Calculated properties

Compound, Symmetry, Case, Method, Remark, Result
β-Si3N4(0001) with 6.0 × 10^14 cm⁻² NH2 and 6.0 × 10^14 cm⁻² NH, -, "etch step (*N)2(*NH)Si(NH2) + HF(g) + H2O(g) → (*N)2(*NH)SiF + H2O(g) + NH3(g) (HF replacing NH2, with H2O as the proton's relay), simulation cell with a 1.50 nm² cross-section parallel to the surface", HSE06-D3(BJ)//r2SCAN+rVV10, r2SCAN+rVV10 missed its lab check on barriers; a lower path may exist, activation barrier (from the adsorbed state) 1.31 eV; transition-state energy (relative to the separated reactants) -0.07 eV; reverse barrier (from the adsorbed products) 1.69 eV
gas-phase reaction RuH2(O)F2 + H2 → RuH3(O)F + HF, -, -, PBE0-D3(BJ)//ωB97X-D3(BJ), "the same calculation in ωB97M-V missed its lab check on transition metals' reaction enthalpies; a species has a lower, rearranged form", reaction enthalpy at 298 K -46.5 kJ/mol
H2* → 2 H* on Al/Ni-terminated NiAl(110) with 8.5 CH3 per nm² preadsorbed, -, 0.94 nm² of surface per periodic cell, RPBE//rev-vdW-DF2, DFT didn't follow the whole path, activation barrier from the adsorbed reactant 1.18 eV; reverse activation barrier from the separately adsorbed products 1.28 eV; energy of the transition state relative to the gas-phase reactant 1.19 eV
amorphous SiO2 with 4.1 OH per nm², -, "band of the Si-O stretch of OH bonded to Si (mixed with the symmetric Si-O stretch of OH bonded to Si; motion of the slab's own bonds; the 3rd highest in wavenumber of 3 such; one mode per cell) at the reacting site after the step O-H* + SiMe3Cl → O-SiMe3* + HCl, 1.5 nm² cell", rev-vdW-DF2, "not checked against measurements; one small patch, and a learned potential made the glass; the product may have lower forms", "infrared intensity (per cell, field normal to the surface) 7.1 km/mol"
pristine Mo(110), -, "band of the C-H stretch of CH3 bonded to Al and Mo (the lower in wavenumber of 2 such; one mode per cell) at the reacting site after the step AlHMe2 → AlMe2* + H*, cell covering 1.1 square nanometres", DFT-PBEsol, not checked against measurements; the product may have lower forms, "infrared intensity (per cell, field normal to the surface) 1.4 km/mol"
vapor-phase oxidative addition (OA) step Pt(CH3)2(CO)2 + Si2H6 → Pt(SiH3)2(CH3)2(CO)2, -, -, transition-state theory with Eckart tunneling on PW6B95-D3(BJ)//ωB97X-D3(BJ), the same calculation in ωB97M-V missed its lab check on rates; may be far slower at low pressure, "log10 of the rate constant in cm³ molecule⁻¹ s⁻¹ (100 °C, high-pressure limit) -27.3; log10 of the rate constant in cm³ molecule⁻¹ s⁻¹ (200 °C, high-pressure limit) -24.7; log10 of the rate constant in cm³ molecule⁻¹ s⁻¹ (300 °C, high-pressure limit) -23.0; log10 of the rate constant in cm³ molecule⁻¹ s⁻¹ (400 °C, high-pressure limit) -21.8"
diffusion of the pair of substitutional Cu and a vacancy on Al sites along the Σ5 (310)[001] symmetric tilt grain boundary in CsCl-type RhAl, -, -, DFT-r2SCAN, not checked against measurements, "migration barrier (along [001]) 1.32 eV; migration barrier (along [1-30]) 4.49 eV; migration barrier in the easiest direction minus the bulk's -1.16 eV; migration barrier in the easiest direction minus the bulk's, plus the segregation energy -1.45 eV"
monoclinic HfO2, P21/c, "La on Hf's site next to interstitial Li, in its lowest form at each charge", DD-r2SCAN, not checked against measurements, "relaxation volume (charge +1, Fermi level at the valence band top) 19.6 Å³; relaxation volume (charge +1, Fermi level at the conduction band bottom) 20.9 Å³"